Calculated properties

Crystal, Space group, Case, Method, Remark, Result, expt.
Ca3Al2Se6, R3, -, PBEsol, -, bulk modulus 23 GPa, -
YN, P63/mmc, -, PBEsol, -, formation energy -1.76 eV per atom, "YN (fcc, Fm-3m): formation enthalpy -71.5 kcal/mol (298 K)"
Zr3ScAg4Ga4, C2/m, -, HISS, -, volume 18.4 Å³ per atom, -
diamond (carbon), -, uniaxially strained by +1.2% along [111], rev-vdW-DF2, -, "energy relative to the unstrained cell 2.913 meV/atom; uniaxial stress, positive in tension 13.44 GPa", -
Ca3Ti2O7, I4/mmm, -, HSE06, -, volume 12.0 Å³ per atom, -
La2YCu3O6, C2/m, -, SOGGA, doubtful, hole mass (harmonic mean over directions) 1.964 m_e, -
NbNiGe, P-62m, -, r2SCAN, -, density of states within about 0.2 eV of the Fermi level 0.753 states/eV per atom; energy relative to the P4/nmm structure 29.00 meV/atom, -
W2VMo3Cr2, I4mm, -, HSE06, -, density of states within about 0.4 eV of the Fermi level 0.404 states/eV per atom; shear modulus (Hill average) 134.5 GPa; Young's modulus (Hill average) 349.2 GPa; highest zone-centre vibration of the computed cell 333.3 cm⁻¹; energy of mixing from WMo2Cr and WV2Cr in the P4mm structure -37.43 meV/atom; Poisson's ratio (Hill average) 0.298, -
ordered AuInTe0.5Se1.5, C2, -, r2SCAN, doubtful, hole mass (harmonic mean over directions) 0.799 m_e, -
Mg2CdZnTe4, Cm, -1.5% uniaxial strain along [010], PBEsol, -, volume 32.0 Å³ per atom, -
TlCu3O2, P2, at 5 GPa, PET-MAD-S 1.6 (machine-learned potential), doubtful: it relaxed to a cell whose proportions differ from the given one's by over 8%, lowest optical phonon at the zone centre (negative if imaginary) 18.83 cm⁻¹, -
HfTiCu, I4mm, uniaxially strained by +1.5% along [100], r2SCAN, without LO-TO splitting, highest zone-center phonon frequency 246 cm⁻¹, -